Crystal, Space group, Case, Functional, Remark, Result
Sn2TaNbO7, Cm, -, SOGGA11, -, hole mass (harmonic mean over directions) 0.817 m_e
TlMgInCl6, P312, -, DFT (PBEsol), -, formation energy -1.40 eV/atom
Ba4Pt2ZnCuSb4, Imm2, -, MACE-MPA-0 (machine-learned potential), doubtful: the cell and its end members may not have kept one structure, energy of mixing from Ba2PtCuSb2 and Ba2PtZnSb2 in the P-6m2 structure -11.90 meV/atom
CrAl, Pm-3m, -, BEEF-vdW, not the ground state; without LO-TO splitting, highest zone-center phonon 322 cm-1
PtSi4C4Sn, P3m1, +1.5% biaxial strain in the (11-20) plane, r2SCAN meta-GGA, -, lowest optical phonon at the zone centre (negative if imaginary) 55.07 cm⁻¹
In2Te, C2/m, -1.5% biaxial strain in the (001) plane, SOGGA, -, volume 28.2 Å³/atom
Rb2SnH6, P-3m1, -, HSE06 hybrid DFT, without LO-TO splitting, highest zone-center phonon 1598 cm-1
MgTiN2, R-3m, at 4.5 GPa, B3PW91, -, theoretical band gap 1.71 eV
Ta3Rh5, Amm2, -, PET-MAD-S 1.6 (machine-learned potential), without LO-TO splitting, highest zone-center phonon 221 cm-1
Sc2Mn3Fe, R-3m, -, r2SCAN meta-GGA, -, density of states within about 0.2 eV of the Fermi level 0.867 states/eV per atom; spin polarisation near the Fermi level -23.85 %; largest spin moment on one atom 2.375 μB
ScGaAl2N4, P-42m, -, r2SCAN meta-GGA, -, volume 11.7 Å³/atom
La2PtPdP2, P-6m2, +2% biaxial strain in the (0001) plane, HSE06 hybrid DFT, -, "density of states within about 0.2 eV of the Fermi level 0.160 states/eV per atom; energy relative to the unstrained cell 11.07 meV/atom; mean in-plane stress, positive in tension 4.606 GPa"